{"formula": "MgInBr3 (0 1 0) surface", "sg": "Pnma, orthorhombic", "case": "5.9-Å-thick slab", "xc": "HSE06 hybrid DFT", "electron affinity [eV]": 2.60}
{"formula": "monoclinic BaIrO3", "sg": "C2/m, monoclinic", "xc": "HISS", "largest spin moment on one atom [μB]": 0.706}
{"formula": "CdZnO2", "sg": "Cmmm, orthorhombic", "case": "neutral O monovacancy (VO) (next to 2 Cd and 2 Zn), supercell size: 32 atoms, reference: pure elements", "xc": "SevenNet-l3i5+D3(BJ) (machine-learned potential)", "formation energy [eV]": 2.82}
{"formula": "D03 Mn3Si", "case": "Rh on the Si site (RhSi), dopant: Rh, 25%", "xc": "r2SCAN meta-GGA", "remark": "doubtful: the cells may be in different spin or electronic states, so their differences needn't come from the stated change", "lattice constant a [Å]": 5.861, "mean distance from the doped site to its 8 nearest neighbours [Å]": 2.569, "change in volume per atom [%]": 16.49}
{"formula": "ZrTi2MoN2", "sg": "P2/m", "case": "C substituting for N (next to 4 Ti and 2 Zr), 1 in 8", "xc": "DFT (PBEsol)", "density of states within about 0.4 eV of the Fermi level [states/eV per atom]": 0.545}
{"formula": "NaLaHf2O6", "sg": "Imm2, orthorhombic", "case": "Zr on the Hf site (ZrHf), 1-in-8 replacement", "xc": "r2SCAN+D3(BJ)-ATM", "calculated widest gap near the Fermi level [eV]": 4.597, "calculated gap between filled and empty levels [eV]": 4.597}
{"formula": "CoNi2Sn4", "sg": "R-3m, rhombohedral", "case": "Fe on the Ni site (FeNi), 1-in-8 replacement", "xc": "DFT (PBEsol)", "lattice constant a [Å]": 4.057, "lattice constant c [Å]": 26.41, "mean distance from the doped site to its 8 nearest neighbours [Å]": 2.625, "change in volume per atom [%]": 0.253}
{"formula": "VRu4Ge3", "sg": "I4/mmm", "xc": "PET-OMat-S (machine-learned potential)", "shear modulus (Hill average) [GPa]": 72.98, "Young's modulus (Hill average) [GPa]": 196.5, "elastic constant C11 [GPa]": 308.2, "elastic constant C12 [GPa]": 177.9, "elastic constant C13 [GPa]": 148.9, "elastic constant C33 [GPa]": 345.4}
{"formula": "Sc5PSe4", "sg": "I4/m", "xc": "DFT (PBEsol)", "formation energy [eV/atom]": -1.70}
{"formula": "YScTe (1 0 0) surface", "sg": "P4/nmm, tetragonal", "case": "10.5-Å-thick slab", "xc": "DFT (PBEsol)", "work function [eV]": 3.33}
{"formula": "Ti2WMoTe8", "sg": "P-6m2, hexagonal", "case": "Cr on the W site (CrW), 1-in-4 replacement", "xc": "rVV10", "density of states within about 0.4 eV of the Fermi level [states/eV per atom]": 0.452, "spin polarisation near the Fermi level [%]": -2.08, "net spin moment of the cell [μB]": 0.172, "largest spin moment on one atom [μB]": 1.355}
{"formula": "Sr3Cu9Al2", "sg": "C2/m, monoclinic", "case": "Fe on the Cu site (FeCu) (4-fold site), 1-in-18 replacement", "xc": "r2SCAN meta-GGA", "lattice constant a [Å]": 10.85, "lattice constant b [Å]": 12.58, "lattice constant c [Å]": 4.138, "mean distance from the doped site to its 4 nearest neighbours [Å]": 2.519, "change in volume per atom [%]": -0.069}
{"formula": "RuInI6", "sg": "C2, monoclinic", "xc": "rev-vdW-DF2", "formation energy [eV/atom]": -0.60}
{"formula": "Sr2TiTaO6", "sg": "Fm-3m, cubic", "case": "La on the Sr site (LaSr), 1-in-8 replacement", "xc": "PET-OMAD-S (machine-learned potential)", "substitution energy [eV]": 1.92}
{"formula": "RhCo4Ga5", "sg": "P4/mmm, tetragonal", "case": "neutral Ga monovacancy (VGa) (site 3 of 3), 40 atoms per supercell", "xc": "r2SCAN meta-GGA", "remark": "doubtful", "density of states within about 0.4 eV of the Fermi level [states/eV per atom]": 0.435, "spin polarisation near the Fermi level [%]": 14.58, "net spin moment of the cell [μB]": 2.594, "largest spin moment on one atom [μB]": 0.753}
{"formula": "Mo2V2S5Se3", "sg": "P1", "case": "Sb substituting for Mo (next to 3 S and 3 Se), 1 in 4", "xc": "rVV10", "density of states within about 0.4 eV of the Fermi level [states/eV per atom]": 0.589}